First-principles data

We ran r²SCAN on one O atom captured by the Al monovacancy in nickel monoaluminide (NiAl) [Pm-3m, #221] (4 Al and 1 Ni neighbouring O, after migration of one Ni from its own sublattice to that of Al) and found that its O Bader charge is -1.71 e and its O Bader volume is 11.5 Å3.
When F on O's site next to Li on Zn's site in InGaZnO4 [P2/m] (Ga and Zn ordered in rows, charge +1, spin 1/2, on the O site with 3 In and 1 Zn at a mean 2.12 Å, about Cs symmetry, nucleus: Li with 4 O at 1.90 to 2.13 Å and 1 F at 2.08 Å, part of the defect, 2.13 Å from the atom with the most spin) is calculated with HSE, the A(⁷Li) principal value (smallest in magnitude) is 2.51 MHz, the intermediate-magnitude principal value of the ⁷Li hyperfine tensor is -3.72 MHz and the largest-magnitude principal component of the ⁷Li HFC tensor is -4.28 MHz.
We ran ωB97M-V/SMD//B3LYP-D4 on the first intermediate in the aqueous cleavage of the Si-N bond of Si(NH2)3-NHSi(CH3)3 (a cluster model of SiCN) by acid hydrolysis with H3O⁺ (3 further explicit waters, etchant at 1 mol/L, associative path; at this point: adduct) and found that its Si-N WBO (bond to leaving group) is 0.72, its q_IAO(central Si) is 1.71 e, its net atomic charge of the leaving N from IAO population analysis is -1.16 e and its Wiberg bond index (WBI) for the new Si-O bond is 0.39.
We ran r2SCAN-D4/SMD//B3LYP-D4 on the aqueous cleavage of the Si-O bond of Si(OH)3-OGa(OH)2(H2O) (a cluster model of a silicate of Ga) by HF (3 further explicit waters, etchant at 1 mol/L, associative path) (remark: this method missed its lab check; the metal has fewer neighbors than in many solids, so may react far more easily than its film; the metal may hold too few waters; forms with a further bridge, which can be much lower, were left out) and found that its maximum Gibbs energy rise from the reactants or any minimum to a later transition state at 25 °C is 44.8 kJ mol⁻¹ and its common logarithm of the transition-state theory (TST) rate per bond per second in 1 molar etchant at 25 °C is 5.0.
We ran RPBE on titanium disilicide (TiSi2) [Fddd, #70] (C54 phase, b < a < c, uniaxial tension along [001], all other stress components relaxed) and found that its true axial stress σt under 1% tensile strain is 3.61 GPa, its true axial stress σt under 2.5% tensile strain is 8.38 GPa, its true axial stress σt under 5% tensile strain is 14.6 GPa and its true axial stress σt under 7.5% tensile strain is 19.4 GPa.
When the gas-phase dissociation Si(NMe2)(OMe)2 → Si(NMe2)(OMe) + OCH3 is calculated with B2GP-PLYP-D3(BJ)//ωB97X-D3(BJ) (remark: not checked against measurements), the bond dissociation energy D_0 is 2.78 eV.
When a Si atom (bonded to 3 O at 1.60 to 1.64 Å and 1 Si at 2.42 Å; 1.3 Å from the defect's centre; 3.5 Å into the amorphous SiO2 from the interface) at an O vacancy (charge 0; 3.3 Å into the amorphous SiO2 from the interface) in a stack of orthorhombic Hf0.5Zr0.5O2(100) film on an amorphous SiO2 substrate is calculated with HSE06 ΔSCF (remark: atoms' shifts narrowly missed their lab check; one small model of the interface; the alloy is an ordered stand-in; the frozen core made Si's shifts 12% too large in test molecules), the ΔBE(Si 2p) vs. the interior mean of defect-free amorphous SiO2 is -0.49 eV.
When the gas-phase dissociative ionization e⁻ + ZrCpH3 → ZrCpH2 + H⁺ + 2 e⁻ is calculated with r2SCAN-D4//ωB97X-D3(BJ) (remark: not checked against measurements), the Eth (thermochemical, 0 K) is 16.63 eV.
When gaseous YEt2 (name: diethylyttrium) is calculated with ωB97M-V//ωB97X-D3(BJ) (remark: not checked against measurements), the EA_ad (rearranged anion structure) is 0.81 eV.
We ran a collision-limit estimate on ωB97M-V//PBE0-D3(BJ) on the gas-phase reaction TiEtCl3 → TiCl3 + Et (remark: not checked against measurements; unsure, as CCSD(T) disagrees) and found that its upper-bound log10 k(p→∞) at 200 °C, with k in s⁻¹ is -2.3, its upper-bound log10 k(p→∞) at 300 °C, with k in s⁻¹ is 1.4 and its upper-bound log10 k(p→∞) at 400 °C, with k in s⁻¹ is 4.0.
We ran r2SCAN+rVV10 on Sn_4 on α-Al2O3(0001) with 15.3 μ-OH per nm² (hydroxylated surface) (lowest-energy structure found, unreacted with the surface) (remark: this method missed its lab check; may include a change of the surface itself) and found that its energy per atom to break the cluster up completely into isolated adatoms on the surface is 1.28 eV, its dissociation energy for loss of one atom as an isolated adatom is 2.59 eV, its Eb = (E_slab + n E_atom − E_cluster/slab)/n is 2.65 eV and its E_2 + E_2 − EN (adsorbed clusters, N the total number of atoms) is 2.34 eV.
When the reaction cyclo[C(CH2CH3)(SiH3)CHCHCHCH]* → cyclo[C(CH2CH3)(SiH2)CHCHCHCH]* + H* on Si-terminated IrSi(011) (axes b < a < c) is calculated with optB88-vdW//rev-vdW-DF2 (remark: the same calculation in rev-vdW-DF2 missed its lab check; a much lower path may exist; it probably has a faster way to split; only an estimate, as no saddle converged), the barrier height from the adsorbed reactant to the transition state is 1.52 eV and the transition-state level on the energy profile, with the gas-phase reactant as zero is -0.15 eV.
When the aqueous cleavage of the Si-O bond of Si(CH=CH2)(OH)2-OSiH3 (a cluster model of a low-k film or a silane's monolayer) by HF with H3O⁺ (associative reaction path, 1 M etchant as a preformed complex, 3 added explicit waters) is calculated with r2SCAN-D4/SMD//B3LYP-D4 (remark: this method missed its lab check; in ωB97M-V/SMD it lies below a neighboring minimum, so is no barrier from that side), the G(TS3, Si-O breaking) − ΣG(isolated reactants) at 25 °C is 41.5 kJ mol⁻¹.
We ran r2SCAN+rVV10 on one Mn atom on free-standing pristine graphene, at 4% biaxial tension (remark: this method missed its lab check; may not be converged) and found that its binding energy at the most stable site, relative to the free atom (positive = bound) is 0.74 eV, its energy at the penetration transition state, referenced to the free atom is 4.89 eV, its E_f at the lowest-energy site (μ_Mn = bulk Mn) is 2.72 eV and its formation energy of the pass-through transition state, referenced to bulk Mn is 8.35 eV.
When gaseous WF3Cl2⁺ (singlet, cation of: dichlorotrifluorotungsten) is calculated with ωB97X-D3(BJ), the W Hirshfeld charge is 0.98 e, the least positive Hirshfeld partial charge among the fluorine atoms is -0.11 e, the most positive F net atomic charge by Hirshfeld partitioning is -0.08 e and the Hirshfeld partial charge on each chlorine atom is 0.15 e.
When the gas-phase reaction Hf(N(CH3)2)4 + cyclo[NHSiH2NHSiH2] → Hf(cyclo[NSiH2NHSiH2])(N(CH3)2)3 + HN(CH3)2 (second reactant: a molecular model of a silazane ring of two Si; surface modeled: silicon nitride) is calculated with ωB97X-D3(BJ) (remark: a structure keeps a stray imaginary mode), the singlet TS entropy relative to isolated reactants (T = 298 K, p = 1 bar) is -196.0 J/(mol K) and the ZPE(TS) − ΣZPE(isolated reactants) for the singlet path is 0.1 kJ mol⁻¹.
We ran r²SCAN on Sb on B's site in BN [F-43m] (charge +2) and found that its direction-independent on-site spring constant k of antimony is 55.3 eV/Å².
We ran PBE0-D3(BJ) on the gas-phase reaction CuCl(N2) → CuCl + N2 (remark: this method missed its lab check) and found that its ΔH_diss(298 K) of the bond is 107.4 kJ mol⁻¹ and its ΔS_rxn at 298 K and 1 bar is 136 J/(mol K).
We ran RPBE-D3//r2SCAN+rVV10 on CF2 on the (0001) face of hydroxylated hexagonal La2O3 with 10.0 OH/nm² (molecularly adsorbed at 0.83 per nm²) (remark: not checked against measurements; one of several forms of this termination; the surface is metastable, as it has a lower form; at best metastable, as a reacted form is lower in r2SCAN+rVV10; a bond of the surface opens) and found that its ΔE_ads (negative means binding) is -1.23 eV.
When HfO2 (polar orthorhombic Pca2₁) doped with La on 6.25% of the cation sublattice and charge-balanced by vacancies on 1.56% of O sites (fully relaxed, one Hf30La2O63 SQS, uniform switching through the tetragonal P4_2/nmc structure) is calculated with r²SCAN (remark: not checked against measurements; the tetragonal structure is distorted), the transition-state energy for polarization switching, relative to the initial polar state is 68.2 meV per formula unit, the ΔE between final and initial polarization states, E_final − E_initial, with dopants kept on their original sites is 46.0 meV per formula unit and the spontaneous polarization Ps (half the switched charge along c) is 46.0 μC cm⁻².
When interstitial H near the interface of amorphous Al2O3 on β-Ga2O3(-201) (0.0 Å into the β-Ga2O3 from interface 2, bonded to 1 O at charge +1, bonded to 1 Ga at charge -1) is calculated with HSE (remark: one site in one model; a metastable level; the H stays a proton, with its electrons on the stack's own atoms; its depth differs with its charge; this method missed its lab check), the ε(0/-1) above the β-Ga2O3 valence band maximum is 2.96 eV, the transition level below conduction band of β-Ga2O3 (0/-1) is 1.24 eV, the ε(0/-1) − E_VBM, a-Al2O3 is 2.25 eV and the depth of the (0/-1) defect level below the conduction band edge of amorphous Al2O3 is 3.19 eV.
When the reaction CHNH2* → CNH2* + H* on Si-terminated TiSi(210) (axes b < c < a) is calculated with RPBE//rev-vdW-DF2 (remark: not checked against measurements), the energy of reaction with all species adsorbed separately is 0.48 eV.
We ran r2SCAN-D4//ωB97X-D3(BJ) on the gas-phase dissociation SiH2Ph → SiHPh + H (remark: not checked against measurements) and found that its bond dissociation energy D_0 is 3.04 eV.
When a Ru atom (in C5H5Ru; bonded to 5 C, and to O and Ru of the surface) of the adsorbed product of the step RuCp2 → Ru(C5H5)* + C5H5* on 0.25 ML O(hcp)/Ru(0001)-(2×2) (adsorbed at a surface density of 0.99 × 10¹⁴ per cm²) is calculated with PBEsol ΔSCF on r2SCAN+rVV10 geometries (remark: its lab check passed, but had no case like this; the product may have lower forms; less sure for a transition metal in a compound), the binding energy Eb of the ruthenium 3d5/2 level with respect to the Fermi energy after calibration to one experimental line is 279.68 eV and the XPS chemical shift of Ru 3d5/2 from the substrate component is -0.31 eV.
We ran r2SCAN+rVV10//rev-vdW-DF2 on the CH(SiCl2)CHCHCHCH ring adsorbed on the silicon-terminated (10-11) face of hexagonal MoSi2 (remark: the same calculation in rev-vdW-DF2 missed its lab check; some starts fell apart, so it may be short-lived) and found that its formation energy relative to HCl(g), SiH4(g), CH4(g) and H2(g) is 2.91 eV.
We ran ωB97M(2) with measured sublimation enthalpies on the reaction Rh(C2H4)2(acac)(g) + 43/4 O2(g) → Rh(s) + 7 CO2(g) + 2 CO(g) + 15/2 H2O(g) (acac: acetylacetonate) (remark: the same calculation in ωB97M-V missed its lab check) and found that its heat of reaction at 298 K (ΔH) is -45.94 eV.
When the reaction Mo((CH3)3CN)(NH)* → Mo((CH3)3CNH)N* on Mo/N-terminated β-Mo2N(001) is calculated with rev-vdW-DF2, the N-H bond length in the transition state (breaking bond) is 1.22 Å, the N–H distance in the transition state, forming bond is 1.45 Å, the magnitude of the imaginary frequency at the transition state in the rigid-slab approximation is 1285 cm⁻¹, the net Bader charge on the adsorbate in the activated complex is -0.92 e and the E_ZPE(TS) − E_ZPE(IS) is -0.13 eV.
We ran RPBE on indium phosphide (InP) [F-43m, #216] (under equibiaxial tensile strain in the (100) plane, relaxed along the normal) and found that its mean in-plane true stress σ∥ (biaxial ε = 23%) is 9.66 GPa and its mean in-plane true stress σ∥ (biaxial ε = 24%) is 1.61 GPa.
We ran ωB97M-V//ωB97X-D3(BJ) on the gas-phase dissociative ionization e⁻ + SnHEt2 → SnEt2⁺ + H + 2 e⁻ (remark: not checked against measurements) and found that its Eth (thermochemical, 0 K) is 9.37 eV.
When lead as a solute on the (100) face of copper (Cu) [Fm-3m, #225] (surface: vicinal (9 -1 1), unreconstructed, step direction: [011], terrace width: 11.4 Å, line density: 1 Pb per 7.6 Å of step, site: step foot, top layer, substituting Cu) is calculated with GGA-PBEsol (remark: converged only to about 0.04 eV), the work function change relative to the clean surface is -0.11 eV.
When Janus 2H WSSe monolayer (no substrate) with substitutional Se_W is calculated with HSE (remark: may be a broken-symmetry spin state; such sites, shapes and spins missed their lab check), the total magnetic moment (spin only) in charge state 0 is 0.0 μB.
When an isolated pair of neutral Cr and Pb atoms (lowest electronic state found, spin-unrestricted) is calculated with scalar-relativistic r2SCAN, the ⟨S^2⟩ at 1.3 Å separation is 6.45, the ⟨S^2⟩ at 1.4 Å separation is 6.32, the ⟨S^2⟩ at 1.5 Å separation is 6.66, the ⟨S^2⟩ at 1.6 Å separation is 6.64, the ⟨S^2⟩ at 1.8 Å separation is 6.77 and the ⟨S^2⟩ at 2 Å separation is 7.02.